First-principles data

crystal	symmetry	system	method	remark	calculated bandgap [eV]	expt.
In2 Lu1	P6/mmm	-	mBEEF	-	0.00	-
Br1 Cl6 Cs1	C2/m	-	HSE06	-	2.91	-
Hg2SO4 (mercurous sulfate)	P2/c	(001) biaxial strain, ε = -1.2%	LDA	-	1.86	-
In3 Na1 Sb2 Te2	P-4m2	using the AgIn3Sb2Te2 cell parameters	evGW@r²SCAN	-	1.29	-
Al3 Mo1 Ru4	P4/mmm	-	HSE06	-	0.00	-
Al1 Cu1 Ni1 Ti1	P-3m1	-	LDA	-	0.00	-
Al5 Ni4 Ru1	P4/mmm	-	LAK	-	0.00	-
stannite-type CuMn2InSe4	I-42m	uniaxial [110] strain of +0.5%	LC-ωPBE	-	6.44	-
La2 Na1 S1 Se3 Tl1	C2/m	ordered C2/m structure with 50% unlike-atom pairs	HSE06	-	2.06	-
ordered Mg0.5Cd0.5MoO4	P2	-	r2SCAN	-	2.76	-
4H-Ge	P63/mmc	-	vdW-DF2	-	0.00	-
ordered Ti1.5Zr0.5BiP	P-6m2	ordered P3m1 structure with 23% unlike-atom pairs	HSE06	-	0.00	-
Cr2 Cu2 S6 Sb1	C2/m	120° magnetic spiral	HSE06	-	0.00	-
In2 N1	P63mc	using the Sc2N cell parameters	PBEsol	-	0.00	-
C3 Cr2 Hf2	R3m	-	PBEsol+DMFT	-	0.00	-
C12H8Br2CuN4	P-1	-	vdW-DF-cx	doubtful: the run may have ended in a false, metastable or unconverged electronic or spin state	0.00	-
Nb1 O5 Ta1	Pmc21	-	TPSS	-	2.82	-
FeCo4Pt8	C2/m	at 8 GPa	HSE06	-	0.00	-
C12H12O4	C2/m	-	DD-r²SCANH	-	8.14	-
Ca2TiO3F2	P4/nmm	-	r2SCAN	-	2.79	-
ordered Sn0.75Si0.75Ge0.5C	P3m1	at 3 GPa	PBEsol	-	0.00	-
Ba4 Bi1 I5	Immm	sheared by +2.25% between the [010] and [001] axes	r2SCAN	-	1.56	-
Ba1 O6 Pb1 Sn2	Pmm2	-	HSE06@PBE	-	2.64	-
C6H4ClNO2	P-1	at 4.5 GPa	r²SCAN+rVV10	-	3.33	-
SiO2	C2/m	-	GW (G₀W₀@r²SCAN)	-	9.06	SiO2 (phase not stated): band gap = 9.0 eV (indirect)
Cd6S2Se3Te	Cm	-	LDA	-	0.20	-
As1 O6 Sb1 Sr1	P-31m	-	HSEsol	-	4.60	-
Ca1 Pt1 Se3	P63/mmc	-	HLE17	doubtful: the gap is so narrow that the bands may be crossed or inverted	0.12	-
Cd4 O5 Sr1	C2/m	using the SrCa4O5 cell parameters	r2SCAN	-	0.78	-
Ni5 Ru4	I4/mmm	-	GAM	-	0.00	-
Au2 U1	Cmmm	+3% equibiaxial strain in (001), other strain components zero	PBEsol	-	0.00	-
Br1 La1 O2 Sr1	I4mm	-	RS-DDH	-	5.05	-